First-principles data

Ru3Ir intermetallic (P6_3/mmc, #194), (0001) slab, 8.6 Å thick by LDA (remark: doubtful: it includes the strain energy of another functional's geometry) → γ_surf 3.2 J m⁻²
K3VO4 (I-42m), (100) surface, 5.6 Å film by PET-OMat-S+D3(BJ) (machine-learned potential) → γ_surf 0.4 J m⁻²
In2ZrCl6 (indium zirconium chloride) (C2/m, #12), (001) slab, 17.2 Å thick by r2SCAN (remark: doubtful: it includes the strain energy of another functional's geometry) → γ_surf 0.0 J m⁻²
MgZn2O3 (magnesium zinc oxide) (P-3m1, #164), (10-10) slab, 7.8 Å thick by HSE12s (remark: doubtful: it includes the strain energy of another functional's geometry) → γ_surf 2.2 J m⁻²